Calculations on gaseous HfCl3(NC4H8)⁺ (doublet, cation of: trichloro(pyrrolidino)hafnium) with ωB97X-D3(BJ) yield a zero-point energy of 3.315 eV.

Calculations on gaseous Ru(CO)2(PH3)⁺ (doublet, cation of: dicarbonyl(phosphine)ruthenium) with ωB97X-D3(BJ) yield a zero-point energy of 1.222 eV.

Calculations on gaseous AlOCl⁻ (doublet, anion of: chlorooxoaluminium) with ωB97X-D3(BJ) yield a zero-point energy of 0.097 eV.

Calculations on gaseous GeMe3(SiMe3) (name: trimethyl(trimethylsilyl)germane) with ωB97X-D3(BJ) yield a zero-point energy of 6.050 eV.

Calculations on gaseous Ni(CO)2(NH3)⁺ (doublet, cation of: amminedicarbonylnickel) with ωB97X-D3(BJ) yield a zero-point energy of 1.479 eV.

With ωB97X-D3(BJ), we obtain for gaseous AuMe (name: methylgold) a zero-point energy of 0.977 eV, a lowest harmonic wavenumber of 568 cm-1 and a highest harmonic wavenumber of 3180 cm-1.

Calculations on gaseous SnH3(OiPr)⁻ (doublet, anion of: trihydrido(isopropoxo)tin) with ωB97X-D3(BJ) yield a zero-point energy of 3.114 eV.

With ωB97X-D3(BJ), we obtain for gaseous AlCl(NMe2)⁻ (singlet, anion of: chloro(dimethylamido)aluminium) a zero-point energy of 2.250 eV.

Calculations on gaseous MoF(OH) (name: fluoro(hydroxo)molybdenum) with ωB97X-D3(BJ) yield a zero-point energy of 0.395 eV.

With ωB97X-D3(BJ), we obtain for gaseous MoCp2(OMe)2 (name: bis(cyclopentadienyl)dimethoxomolybdenum) a zero-point energy of 6.989 eV.

With ωB97X-D3(BJ), we obtain for gaseous Sn(iPr)(NMe2)3⁻ (doublet, anion of: tris(dimethylamido)(isopropyl)tin) a zero-point energy of 9.150 eV.

With ωB97X-D3(BJ), we obtain for gaseous Zn(OAc)⁺ (singlet, cation of: (acetato)zinc) a zero-point energy of 1.404 eV, a lowest harmonic wavenumber of 30 cm-1 and a highest harmonic wavenumber of 3215 cm-1.

With ωB97X-D3(BJ), we obtain for gaseous SnCl3(NEt2) (name: trichloro(diethylamido)tin) a zero-point energy of 3.914 eV.

Calculations on gaseous RuBr2(CO)4⁻ (doublet, in loosely held pieces, anion of: dibromotetracarbonylruthenium) with ωB97X-D3(BJ) yield a zero-point energy of 0.872 eV.

With ωB97X-D3(BJ), we obtain for gaseous SiF3(O2CH)⁻ (doublet, anion of: trifluoro(formato)silane) a zero-point energy of 0.875 eV, a lowest harmonic wavenumber of 83 cm-1 and a highest harmonic wavenumber of 2975 cm-1.

With ωB97X-D3(BJ), we obtain for gaseous Ti(OiPr)4⁺ (doublet, cation of: tetraisopropoxotitanium (TTIP)) a zero-point energy of 10.744 eV.